According to HSE06, the Sc₃Au₂CuZn₃ (101̄0) surface in P6̄2m, hexagonal (12.2 Å film) has a calculated bandgap of 0.0 eV.
According to HISS, the (11-20) surface of Hf2N2Se in P63/mmc (3.6 Å film) has a calculated bandgap of 2.6 eV.
At the HISS+SOC level, the CsKPdH₄ (100) surface in I4̄m2, tetragonal (9.1 Å film) shows a calculated bandgap of 4.2 eV.
According to HSE06, the CaScAu₄ (110) surface in P4/mmm, tetragonal (10.1 Å film) has a calculated bandgap of 0.0 eV.
At the PBEsol+DMFT level, the SrMnSb₂ (101) surface in P4/nmm, tetragonal (12.2 Å film) (remark: not the ground state) shows a calculated bandgap of 0.0 eV.
At the LDA+U level, the Ti₄CO₅ (100) surface in C2/m, monoclinic (6.1 Å film) shows a calculated bandgap of 0.0 eV.
According to HSE12s, the Sc₂ZnAl₂ (100) surface in P4/mbm, tetragonal (9.8 Å film) has a calculated bandgap of 0.0 eV.
According to HSE06, a (100) film of YCu2Si2 (about 8 Å thick) has a calculated bandgap of 0.0 eV.
According to r2SCAN+rVV10, the Hf₂Co₂Au (100) surface in P4/mbm, tetragonal (10.4 Å film) has a calculated bandgap of 0.0 eV.
According to HSE06, the (11-20) surface of BaAuZnIn in R3m (11.4 Å film) has a calculated bandgap of 0.0 eV.
According to PBEsol, the (100) surface of Ti2In3 in P4/m (10.1 Å film) has a calculated bandgap of 0.0 eV.
At the HSE06 level, CuNiO₂ in C2/m, monoclinic (remark: doubtful) shows a calculated bandgap of 2.4 eV. Experiment gives CuNiO2 (phase not stated) a band gap of 2.4 eV (sol-gel film, grain size 115 nm).